pristine (0001) facet of hexagonal-phase La2O3, surface O atom (bonded to H and 3 La; donating an H bond to Br; 0.4 Å above the adsorbate-free surface's top heavy atom) beside reacted HBr (split into Br (on La) and H (on O)), coverage 0.83 per nm² by HSE06 ΔSCF on r2SCAN+rVV10 geometries (remark: its lab check passed, but had no case like this; the substrate's O line converged slowly; other products may be lower; a little less sure, as it converged slowly) => core-level O 1s binding-energy shift (relative to the substrate's own line) 2.58 eV
monoclinic hafnium oxide (P2_1/c), silicon–niobium complex (Si_Hf–Nb_Hf), net spin 1 μB at charge 0 and 2 μB at charge -1, in a metastable form at charge -1 by r²SCAN => mass-weighted displacement ΔQ between the charge states (0/-1) 1.50 amu^½ Å, largest displacement of an atom between the charge states (0/-1) 0.13 Å
cassiterite (tin dioxide), gallium–fluorine complex (Ga_Sn–F_O), charge +1, spin 1/2, about Cs symmetry, nucleus: Sn with 6 O at 2.05 to 2.09 Å, 4.86 Å from the atom with the most spin, mean of 2 alike by HSE (remark: the isotropic part lacks core polarization) => principal ¹¹⁹Sn hyperfine value (smallest in size) 10.9 MHz, principal ¹¹⁹Sn hyperfine value (middle in size) 12.8 MHz, principal ¹¹⁹Sn hyperfine value (largest in size) 12.9 MHz
initially bare GaAs(110), after adsorbing 11.8 Br per nm², reaction HBr(g) → Br(surface) + 1/2 H2(g), 1.35 nm² cell by r2SCAN+rVV10 (remark: this method missed its lab check on metals; a rebuilt layer, which a real surface needn't reach) => mean reaction energy (from zero up to this coverage) -0.87 eV
4H-silicon carbide, chlorine–arsenic complex (Cl_C–As_Si), in its lowest form at each charge by r²SCAN (remark: not checked against measurements) => relaxation volume (charge +2, Fermi level at the valence band top) 15.4 Å³, relaxation volume (charge +2, Fermi level at the conduction band bottom) 16.1 Å³, slope of the formation energy with tensile biaxial strain in the (001) plane (charge +2, Fermi level at the valence band top) -476 meV/%, slope of the formation energy with tensile strain under uniaxial stress along [100] (charge +2, Fermi level at the valence band top, minimum over orientations) -200 meV/%, slope of the formation energy with tensile strain under uniaxial stress along [100] (charge +2, Fermi level at the valence band top, maximum over orientations) -172 meV/%
OH-terminated amorphous InGaZnO4 (6.9 OH nm⁻²), N atom (in C4H13N2OTi; bonded to 2 C and Ti) of the adsorbed product of the step O-Ti(NMe2)3* + H2O → O-Ti(NMe2)2(OH)* + HNMe2 (earlier: Ti(NMe2)4 binds at O-H and loses NMe2 as HNMe2), coverage 0.86 per nm² by PBEsol ΔSCF on r2SCAN+rVV10 geometries (remark: its lab check passed, but had no case like this; one small patch, and a learned potential made the glass; the surface is metastable, as it has a lower form; the product may have lower forms) => core-level N 1s binding energy (from the vacuum level of the adsorbate-free surface, calibrated to one measured line) 402.82 eV
polar orthorhombic (Pca21) HfO2 with Nd on 6.25% of the cation sites and compensating vacancies on 1.56% of the O sites, (111) film at +2% biaxial strain, one quasi-random Hf30Nd2O63 cell, lowest unconstrained path found for polarization reversal in 32 formula units by HSE06 on r2SCAN+rVV10 geometries (remark: 4f levels left out) => computed band gap (at the transition state) 5.10 eV
α-quartz silica (P3_221), hafnium–aluminum complex (Hf_Si–Al_Si), charge 0, C1 symmetry, local vibrational mode: the only one, mostly of atoms other than the defect's Al, in a phonon gap by RPBE at r2SCAN's lattice (remark: its lab check passed, but had no case like this) => harmonic wavenumber 968 cm-1
wurtzite aluminum nitride (P6_3mc), hydrogen–zinc complex (H_i–Zn_Al), charge -1, spin 1/2, about Cs symmetry, nucleus: N with 4 Al at 1.87 to 1.92 Å and 1 H at 2.14 Å, 2.14 Å from the atom with the most spin by r2SCAN on HSE06 geometries (remark: this charge is never the stable one; in a test radical the isotropic part was over 25% off the all-electron value) => isotropic ¹⁴N hyperfine coupling a 13.2 MHz, axial ¹⁴N hyperfine coupling b (A∥ = a + 2b) 3.13 MHz
hydrolysis of the Si-Si bond in SiH2(SiH3)-SiH3 (a cluster model of silicon) in aqueous solution, 1 further explicit water, in pure water, direct path with no adduct by DLPNO-CCSD(T)/CBS//B3LYP-D4 plus ωB97M-V/SMD solvation (remark: this method missed its lab check) => Gibbs energy of the reactant complex relative to the separated reactants (25 °C) 22.0 kJ/mol, Gibbs energy of the transition state relative to the separated reactants (Si-O forms, Si-Si breaks and H transfer, 25 °C) 172.7 kJ/mol, Gibbs energy of the product complex relative to the separated reactants (25 °C) -36.2 kJ/mol
bare Cu(111) surface, surface Cu atom (bonded to 9 Cu, and to C of the adsorbate; 0.1 Å above the adsorbate-free surface's top heavy atom; one of 2 alike) beside intact adsorbed C2H2, coverage 1.14 per nm² by r2SCAN on r2SCAN+rVV10 geometries => Bader charge of Cu (ground state) 0.13 e, Bader charge of Cu (with the core hole, counting its charge) 0.62 e
Co substituting for Ru at the coincidence interface of RuAl(110) with Si-terminated 3C-SiC(111), one solute atom per 1.64 nm², matched at 13:20 surface cells, rotated by 16.1°, SiC strained by 0.8% and -1.3% by GGA-PBEsol (remark: the same calculation in r2SCAN missed its lab check; an idealized interface, with no sites tried inside the SiC) => Rice-Wang change in the work of separation per solute atom (negative if embrittling) (solute on the RuAl fracture surface) 0.07 eV
hydroxylated monoclinic ZrO2(-111), with 4.5 bridging OH per nm², surface O atom (bonded to H and Zr, and to Si of the adsorbate; 0.6 Å above the adsorbate-free surface's top heavy atom) beside intact adsorbed SiH4, coverage 0.75 per nm² by r2SCAN ΔSCF on r2SCAN+rVV10 geometries (remark: its lab check passed, but had no case like this; a bond of the surface opens) => core-level O 1s binding energy (from the vacuum level of the adsorbate-free surface, calibrated to one measured line) 536.87 eV, core-level O 1s binding-energy shift (relative to the substrate's own line) 2.21 eV, initial-state part of the O 1s shift (relative to the substrate's own line) 0.86 eV, final-state (screening) part of the O 1s shift (relative to the substrate's own line) 1.35 eV
a 5-atom Ta cluster on monolayer MoTe2, lowest flat-lying form by r2SCAN+rVV10 (remark: the flat form isn't level) => shortest Ta-Ta distance within the cluster 2.49 Å, shortest distance to a surface Te atom 2.65 Å, net Bader charge on the cluster 1.52 e, net Hirshfeld spin moment on the cluster 0.8 μB, adhesion energy against the free cluster frozen in this shape (positive if bound) 5.85 eV
bixbyite indium oxide (Ia-3), indium-site beryllium (Be_In), charge +1, spin 1, on the In site with 6 O at a mean 2.19 Å, about C1 symmetry, nucleus: In with 6 O at 2.11 to 2.20 Å, 2.17 Å from the atom with the most spin by DD-PBE0 on HSE06 geometries (remark: a lower, rearranged state exists; the isotropic part lacks core polarization) => isotropic ¹¹⁵In hyperfine coupling a -59.6 MHz, axial ¹¹⁵In hyperfine coupling b (A∥ = a + 2b) -1.78 MHz
tungsten (Pm-3n), A15 structure, in shear on (011) along [100], other stresses relaxed by r²SCAN => strain normal to the plane (at 21% shear strain) 1.1 %, strain normal to the plane (at 24.5% shear strain) 1.4 %, strain normal to the plane (at 25.8% shear strain) 1.7 %, strain normal to the plane (at 28% shear strain) 2.0 %, strain normal to the plane (at 31.5% shear strain) 2.9 %